clean Ru(0001), surface Ru atom (bonded to 9 Ru, and to Cl of the adsorbate; level with the adsorbate-free surface's top heavy atom; one of 7 alike) beside the adsorbed product of the step MoOCl4 → MoOCl3* + Cl*, at a coverage of 0.99/nm²
functional: RPBE ΔSCF on r²SCAN+rVV10 geometries
remark: its lab check passed, but had no case like this; the product may have lower forms
Ru 3d5/2 core-electron binding energy (CEBE) from E_F on a scale anchored to one measured line: 279.71 eV
ΔE_B(Ru 3d5/2) relative to the substrate line: -0.29 eV